Calculated properties

Q: What does PBEsol give for BaMg2AuAg (#107)?
A: The c33 is 68.93 GPa, the c44 is 20.45 GPa, the VRH Poisson's ratio is 0.336, the speed of sound (longitudinal, polycrystalline) is 3.248 km/s, the transverse elastic wave velocity in the polycrystal is 1.614 km/s and the elastic Debye temperature θ_D is 184.4 K.

Task: estimate the PBEsol result for La2FeZnC (P4/mmm).
Answer: c33 295.1 GPa, c44 28.02 GPa and VRH Poisson's ratio 0.298

Task: estimate the PBEsol result for SrCo2Ga2 (#139).
Answer: c33 84.20 GPa, c44 37.49 GPa, VRH Poisson's ratio 0.274, speed of sound (longitudinal, polycrystalline) 4.308 km/s, transverse elastic wave velocity in the polycrystal 2.405 km/s and elastic Debye temperature θ_D 308.1 K

Q: What does PBEsol give for SrMgZn2Si2 (P-3m1)?
A: The c33 is 57.02 GPa, the c44 is 35.80 GPa, the VRH Poisson's ratio is 0.262, the speed of sound (longitudinal, polycrystalline) is 4.955 km/s, the transverse elastic wave velocity in the polycrystal is 2.814 km/s and the elastic Debye temperature θ_D is 346.2 K.

Task: estimate the PBEsol result for Hf3Ru2Ni (#123).
Answer: c33 275.0 GPa, c44 73.20 GPa, VRH Poisson's ratio 0.321, speed of sound (longitudinal, polycrystalline) 4.682 km/s, transverse elastic wave velocity in the polycrystal 2.406 km/s and elastic Debye temperature θ_D 317.0 K

Task: estimate the PBEsol result for Ba2AuN (#166).
Answer: c33 81.93 GPa, c44 25.72 GPa, VRH Poisson's ratio 0.312, speed of sound (longitudinal, polycrystalline) 2.983 km/s, transverse elastic wave velocity in the polycrystal 1.560 km/s and elastic Debye temperature θ_D 173.4 K

Q: What does PBEsol give for Ir3PtGa4 (#123)?
A: The c33 is 274.8 GPa, the c44 is 42.26 GPa, the VRH Poisson's ratio is 0.380, the speed of sound (longitudinal, polycrystalline) is 4.446 km/s, the transverse elastic wave velocity in the polycrystal is 1.958 km/s and the elastic Debye temperature θ_D is 272.9 K.

Task: estimate the PBEsol result for NiAu3As8 (#148).
Answer: c33 155.8 GPa, c44 56.13 GPa and VRH Poisson's ratio 0.321

Q: What does PBEsol give for Cu6Zn (R-3)?
A: The c33 is 279.2 GPa, the c44 is 48.39 GPa, the VRH Poisson's ratio is 0.340, the speed of sound (longitudinal, polycrystalline) is 5.075 km/s, the transverse elastic wave velocity in the polycrystal is 2.496 km/s and the elastic Debye temperature θ_D is 368.9 K.

Q: What does r²SCAN give for CaCuBi (P63mc) (remark: doubtful: it relaxed to a cell whose proportions differ from the given one's by over 8%)?
A: The c33 is 39.43 GPa, the c44 is 26.82 GPa, the VRH Poisson's ratio is 0.213, the speed of sound (longitudinal, polycrystalline) is 3.453 km/s, the transverse elastic wave velocity in the polycrystal is 2.085 km/s and the elastic Debye temperature θ_D is 235.3 K.

Task: estimate the PBEsol result for RuRh4Al5 (#123).
Answer: c33 376.5 GPa, c44 119.2 GPa, VRH Poisson's ratio 0.264, speed of sound (longitudinal, polycrystalline) 6.750 km/s, transverse elastic wave velocity in the polycrystal 3.820 km/s and elastic Debye temperature θ_D 536.2 K

Q: What does PBEsol give for MoRh5Ga4 (#123)?
A: The c33 is 258.3 GPa, the c44 is 112.1 GPa, the VRH Poisson's ratio is 0.344, the speed of sound (longitudinal, polycrystalline) is 5.560 km/s, the transverse elastic wave velocity in the polycrystal is 2.710 km/s and the elastic Debye temperature θ_D is 379.9 K.

Q: What does vdW-DF-cx give for LiSnAs (#166)?
A: The c33 is 58.39 GPa, the c44 is 36.30 GPa and the VRH Poisson's ratio is 0.228.

Task: estimate the PBEsol result for La2RhPtP2 (#187).
Answer: c33 161.2 GPa, c44 42.86 GPa, VRH Poisson's ratio 0.342, speed of sound (longitudinal, polycrystalline) 4.624 km/s, transverse elastic wave velocity in the polycrystal 2.265 km/s and elastic Debye temperature θ_D 277.7 K

Task: estimate the PBEsol result for Ti4N3 (#139).
Answer: c33 459.4 GPa, c44 143.2 GPa and VRH Poisson's ratio 0.275

Task: estimate the HSE06 result for ScMo2Al4 (#139).
Answer: c33 350.2 GPa, c44 80.16 GPa, VRH Poisson's ratio 0.231, speed of sound (longitudinal, polycrystalline) 7.466 km/s, transverse elastic wave velocity in the polycrystal 4.419 km/s and elastic Debye temperature θ_D 573.9 K